Computed values

1. AlH on Ir(111): rev-vdW-DF2 shortest bond from adsorbate Al to surface Ir 2.51 Å, Al-H bond length within the adsorbate 1.58 Å
2. Cl at the asymmetric 31° grain boundary (-5 -3 4)/(-3 2 1) in θ-CuAl2, lowest-energy solute arrangement identified, 3.63 per nm²: RPBE (remark: not checked against measurements; the solute changed the boundary's structure) segregation energy from its most stable site in bulk CuAl2 (negative if bound) (mean per solute atom) -1.78 eV
3. aqueous cleavage of the Si-O bond of Si(C2H5)(OH)2-OSiH3 (a cluster model of a low-k film or a silane's monolayer) by water, +3 explicit H2O, pure H2O, associative: ωB97M-V/SMD//B3LYP-D4 (remark: this method missed its lab check) electronic energy of the reactant complex relative to the separated reactants -39.9 kJ/mol, electronic energy of the first transition state relative to the separated reactants (Si-O forms and 2 H transfers) 45.9 kJ/mol, electronic energy of the intermediate relative to the separated reactants (adduct) 41.9 kJ/mol, electronic energy of the second transition state relative to the separated reactants (Si-O breaks and H transfer) 49.4 kJ/mol, electronic energy of the product complex relative to the separated reactants -24.8 kJ/mol
4. gaseous Nb(NtBu)Cl, name: (tert-butylimido)chloroniobium: ωB97M-V//ωB97X-D3(BJ) (remark: a ground state's spin is unsure; spin-contaminated) change in the anion's energy on relaxing from the neutral's geometry -0.33 eV
5. bare GaN(11-20), neutral In atom on Ga's site, slab model with a 1.14 nm² lateral cell: rev-vdW-DF2//r2SCAN+rVV10 (remark: r2SCAN+rVV10 missed its lab check) segregation energy from the fifth atomic layer to the top atomic layer (negative if favourable) -0.36 eV, segregation energy from the fifth atomic layer to the second atomic layer (negative if favourable) -0.06 eV, segregation energy from the fifth atomic layer to the third atomic layer (negative if favourable) -0.07 eV, segregation energy from the fifth atomic layer to the fourth atomic layer (negative if favourable) 0.03 eV
6. Al–O bond cleavage by F⁻ in the aluminum silicate cluster model Al(OH)2(H2O)-OSi(OH)3 in aqueous solution, explicit solvation by 3 further H2O, 1 mol dm⁻³ etchant, mechanism in which the metal first coordinates the new ligand: ωB97M-V/SMD//B3LYP-D4 (remark: this method missed its lab check; the metal has fewer neighbors than in many solids, so may react far more easily than its film; the metal may hold too few waters; ωB97M-V's barriers on metals are below measured ones; forms with a further bridge, which can be much lower, were left out) Gibbs energy barrier at 25 °C (largest rise from the reactants or any minimum reached first) 67.6 kJ/mol, log10 of the Eyring rate per bond in s⁻¹ (25 °C, 1 mol/L of etchant) 1.0
7. formation of Co(CO)3* and NO* from Co(CO)3(NO)* on the Si-terminated (111) face of CoSi2 precoated with silicon at 16.1 at./nm², slab area 1.12 × 10⁻¹⁴ cm² per cell: RPBE//rev-vdW-DF2 (remark: the reactant is unbound in this method, so this means little) activation barrier from the adsorbed reactant 0.88 eV
8. diamond cubic elemental silicon [Fd-3m, #227], antimony–selenium complex (Sb_Si–Se_Si), total magnetic moment 0 μB for q = +1 and 1 μB for q = 0: r²SCAN (remark: it has rearranged away from the named sites; depends on the cell's size; such energies were too low in their lab check) vertical emission energy if radiative (electron capture at charge +1) 0.06 eV, vertical photoionization energy (electron release from charge 0) 0.13 eV, vertical emission energy if radiative (hole capture at charge 0) 0.64 eV, vertical photoionization energy (hole release from charge +1) 0.71 eV
9. SiF adsorbed on Si-terminated IrSi(011) (axes b < a < c): r2SCAN+rVV10//rev-vdW-DF2 (remark: the same calculation in rev-vdW-DF2 missed its lab check) formation energy (against HF(g), SiH4(g) and H2(g)) -2.27 eV
10. dissociative attachment of a free electron to SbCl3(PH3) (gas phase, products SbCl2(PH3)⁻ and Cl): PBE0-D3(BJ)//ωB97X-D3(BJ) (remark: not checked against measurements) thermochemical threshold energy at 0 K 1.44 eV
11. the reaction CH2CHOH* → CH2COH* + H* on Rh(111): optB88-vdW//rev-vdW-DF2 (remark: not checked against measurements) reaction energy (each species adsorbed separately) -0.17 eV
12. bare (101)-oriented anatase TiO2 substrate, ordered monolayer of the phosphonic acid C12H27O3P (R-PO(OH)2 → RPO3H* + H*, R = dodecyl, H* on a surface anion), 5.17 molecules per square nanometre, with 2 in the computational cell: BEEF-vdW on rev-vdW-DF2 geometries (remark: not checked against measurements; protons moved, so the layer isn't quite the equation's product) reaction energy per molecule (from the uncoated surface and the gas, negative if favourable) -1.99 eV
13. the aqueous equilibrium [Zn(C2H3N3)(H2O)5]²⁺ + C2H3N3 ⇌ [Zn(C2H3N3)2(H2O)4]²⁺ + H2O, ligand, in any protonation state: 1,2,4-triazole: ωB97M-V/C-PCM//B3LYP-D4 with no outer waters (remark: the same calculation in ωB97M-V/SMD missed its lab check) log10 of the binding constant at 25 °C 1.0
14. gaseous Zn(C2H5)(hfac), 10 Pa in 100 Pa of N2, hfac: hexafluoroacetylacetonate: unimolecular rate theory on ωB97M-V//PBE0-D3(BJ) (remark: this method missed its lab check on main-group rates) log10 of the total one-step unimolecular decomposition rate in s⁻¹ (100 °C) -15.5, log10 of the total one-step unimolecular decomposition rate in s⁻¹ (200 °C) -9.6, log10 of the total one-step unimolecular decomposition rate in s⁻¹ (300 °C) -5.6, log10 of the total one-step unimolecular decomposition rate in s⁻¹ (400 °C) -2.5, temperature at which the total one-step unimolecular decomposition rate reaches 0.01 s⁻¹ 415 °C
15. polar Pca2₁ phase of ZrO2 with 6.25 cat.% Y and compensating vacancies on 1.56% of O sites, (111) thin film under 0% biaxial strain, one quasirandom Zr30Y2O63 supercell: r2SCAN+rVV10 (remark: not checked against measurements) lattice constant a 5.276 Å, lattice constant b 5.078 Å, lattice constant c 5.117 Å
16. Si dangling bond backed by two Si and one O near the SiO2/Si0.75Ge0.25(001) interface, with the Si0.75Ge0.25 strained to Si, 0.7 Å into the Si0.75Ge0.25 from interface 2, total charge -1, reaction: Si-H + H in a bond of the channel → bare Si + H2: r²SCAN (remark: one path at one site in one model; the bonds that change differ from those named; the products have a lower arrangement; the same calculation in HSE06 missed its lab check) energy of the final state relative to the neutral dangling bond alone, H2 in the gas and an electron at the conduction edge of Si0.75Ge0.25 0.83 eV
17. polar o-phase HfO2 (Pca2_1) doped with Sc on 6.25% of cation sites, with 1.56% of the O sites vacant for charge compensation and a further 3.12% vacant uncompensated, fully relaxed, one Hf30Sc2O61 SQS, uniform shift-across (SA) switching path through Pbcm, O passing through the cation planes: PBEsol (remark: not checked against measurements) switching barrier 161.4 meV per formula unit, energy of the reversed state relative to the start, with the dopants left in place 15.4 meV per formula unit, spontaneous polarization (half the charge switched along c) 66.9 μC/cm²
18. gaseous In(SiH3)3, name: tris(silyl)indium: binary-encounter-Bethe (BEB) theory on Hartree-Fock orbitals with an ωB97M-V threshold (remark: not checked against measurements) total electron-impact ionization cross section at 70 eV 17.7 Å², total electron-impact ionization cross section at 100 eV 16.4 Å², total electron-impact ionization cross section at 200 eV 12.3 Å², total electron-impact ionization cross section at 500 eV 7.02 Å², total electron-impact ionization cross section at 1000 eV 4.22 Å²
19. reaction Zr(cyclo[CCHCHCHCH])* → Zr* + cyclo[CCHCHCHCH]* on Si-terminated ZrSi2(021) (axes c < a < b): RPBE//rev-vdW-DF2 (remark: this method puts whole depositions too far uphill) reaction energy (each species adsorbed separately) 1.01 eV
20. clean (100)-oriented TiN surface, reaction [C6H6N]* + HfCl4 → Cl* + [C6H6N]HfCl3 at a full inhibitor layer of aniline (bound by aniline → C6H6N* + ½ H2; 4.5 per nm²), 1.78 nm² periodic slab, gas held at 10 Pa: transition-state theory on rev-vdW-DF2//r2SCAN+rVV10 (remark: not checked against measurements; from a constrained structure, not a true saddle; the constraint may raise the top; with estimated vibrations) log10 of the rate constant of the reaction from the adsorbed state in s⁻¹ (250 °C) -4.1
21. clean (001) surface of GaAs in the c(4×4)β structure, reaction PH3(g) → PH2* + H* (dissociative adsorption) at the two atoms of one dimer (bare As and bare As), dimer located midway along its block, lateral cell area 1.28 nm²: RPBE//r2SCAN+rVV10 (remark: r2SCAN+rVV10 missed its lab check on barriers; other bonds change too) reverse barrier 0.59 eV
22. reaction CH3C(O)2CHC(CH2)O* + O* → CH3C(O)2CHC(CH)O* + OH* on the Mo(110) surface: harmonic transition-state theory on optB88-vdW//rev-vdW-DF2 (remark: the same calculation in rev-vdW-DF2 missed its lab check on barriers) log10 of the forward rate constant in s⁻¹ (200 °C, per site at unit coverages) -2.9, log10 of the forward rate constant in s⁻¹ (300 °C, per site at unit coverages) -0.1, log10 of the forward rate constant in s⁻¹ (400 °C, per site at unit coverages) 1.8, log10 of the backward rate constant in s⁻¹ (300 °C, per site at unit coverages) 7.5
23. isolated neutral Si–Tl atom pair, lowest-lying state found, measured from the free-atom dissociation limit: scalar-relativistic LDA (remark: not checked against measurements) interaction energy (0.6 Å apart) 924.2 eV, interaction energy (0.7 Å apart) 555.2 eV, interaction energy (0.8 Å apart) 343.6 eV, interaction energy (0.9 Å apart) 213.6 eV
24. 180° domain wall on (010) in polar orthorhombic (Pca21) Hf0.5Zr0.5O2, with the tetragonal pattern reversed and the polar layers in register, which is locally Pbca, cations ordered in planes that alternate along a: HSE06 on r2SCAN+rVV10 geometries (remark: not checked against measurements) wall energy -9.7 mJ/m², barrier for the whole wall to move one step (with oxygen crossing the cation plane) 246.0 mJ/m²